DFT results

r2SCAN run on Na5La6O6Br13 in Cmm2 finished: magnetization M = 0.00 μ_B/atom
r2SCAN run on RaNiMn2O6 in Cmcm (remark: the magnetic order is undecided) finished: magnetization M = 0.40 μ_B/atom
r2SCAN run on NaGaS2 in I-42d, #122 finished: magnetization M = 0.00 μ_B/atom
r2SCAN run on Pb2HgCrO6 in P2_1/m, #11 finished: magnetization M = 0.00 μ_B/atom
r2SCAN run on UNiC2 in P4/nmm finished: magnetization M = 0.46 μ_B/atom
r²SCAN+rVV10 run on Li2S3 in Cmcm finished: magnetization M = 0.00 μ_B/atom
r²SCAN+U run on Ca2MnWO6 in R3, #146 finished: magnetization M = 0.00 μ_B/atom
r2SCAN run on Ta5Sn2Si in I4/mcm, #140 finished: magnetization M = 0.00 μ_B/atom
r2SCAN run on Zr2AlSi2 in Immm finished: magnetization M = 0.00 μ_B/atom
r2SCAN run on Al(N3)3 in R32, #155 finished: magnetization M = 0.00 μ_B/atom
r²SCAN+U run on Pb2TiReO6 in Pmm2, #25 finished: magnetization M = 0.00 μ_B/atom
r2SCAN run on Be2(SO4)F2 in Fdd2, #43 finished: magnetization M = 0.00 μ_B/atom